In8Ga3AlAs12 (space group I-4) by the study of doping limits (r2SCAN, against HSE06's band edges) -> p-type doping limit above the VBM -0.43 eV
BaO3 (space group P-421m, No. 113) by the study of doping limits (r2SCAN+rVV10, against HSE06's band edges) -> p-type doping limit above the VBM 0.40 eV, n-type doping limit below the conduction band minimum 2.54 eV
Hf3Pt3Sb4 (space group I-43d, No. 220) by the study of doping limits (r2SCAN, against HSE06's band edges) -> p-type doping limit above the VBM -0.22 eV, n-type doping limit below the conduction band minimum 0.09 eV
HfSn2O6 (space group Cmmm) by the study of doping limits (r2SCAN, against HSE06's band edges) -> p-type doping limit above the VBM 0.68 eV, n-type doping limit below the conduction band minimum -1.31 eV
Cu6GeSi2S9 (space group P1) by the study of doping limits (r2SCAN, against HSE06's band edges) -> p-type doping limit above the VBM -0.41 eV, n-type doping limit below the conduction band minimum 0.66 eV
Rb2SbH (space group I4mm, No. 107) by the study of doping limits (r2SCAN+rVV10, against HSE06's band edges) -> p-type doping limit above the VBM 0.77 eV, n-type doping limit below the conduction band minimum 0.08 eV, doping limit (lesser of n-type and p-type) 0.08 eV
Sn2GeO6 (space group P42/mnm, No. 136) by the study of doping limits (r2SCAN, against HSE06's band edges) -> p-type doping limit above the VBM 0.73 eV, n-type doping limit below the conduction band minimum -1.99 eV
AlMoO4 (space group C2/m, No. 12) by the study of doping limits (r2SCAN, against HSE06's band edges) -> p-type doping limit above the VBM 1.24 eV, n-type doping limit below the conduction band minimum -0.77 eV
Ba6HfSn5O18 (space group P-3m1) by the study of doping limits (r2SCAN, against HSE06's band edges) -> p-type doping limit above the VBM 0.81 eV, n-type doping limit below the conduction band minimum -1.07 eV
RbLaO2 (space group R-3m, No. 166) by the study of doping limits (r2SCAN, against HSE06's band edges) -> p-type doping limit above the VBM 0.83 eV, n-type doping limit below the conduction band minimum 0.84 eV
orthorhombic BeSiN2 (space group Pna21) by the study of doping limits (r2SCAN, against HSE06's band edges) -> p-type doping limit above the VBM 1.60 eV, n-type doping limit below the conduction band minimum 1.74 eV
Be4MoN4 (space group P63mc, No. 186) by the study of doping limits (r2SCAN, against HSE06's band edges) -> p-type doping limit above the VBM 0.06 eV, n-type doping limit below the conduction band minimum 0.52 eV
tetragonal arsenic pentoxide by the study of doping limits (r2SCAN, against HSE06's band edges) -> p-type doping limit above the VBM 1.49 eV
Hf2N2Po (space group C2/c, No. 15) by the study of doping limits (r2SCAN, against HSE06's band edges) -> p-type doping limit above the VBM -0.66 eV, n-type doping limit below the conduction band minimum 0.00 eV
La3AgO6 (space group P2/m, No. 10) by the study of doping limits (r2SCAN, against HSE06's band edges) -> p-type doping limit above the VBM 1.01 eV
ReTeS (space group F-43m, No. 216) by the study of doping limits (r2SCAN+rVV10, against HSE06's band edges) -> p-type doping limit above the VBM -1.42 eV, n-type doping limit below the conduction band minimum -0.55 eV